Computed values

Ti2SnO6 in P-31m | DD-r2SCANH with spin-orbit coupling | excess of the smallest direct bandgap over the fundamental bandgap at the DD-r2SCANH level: 0.48 eV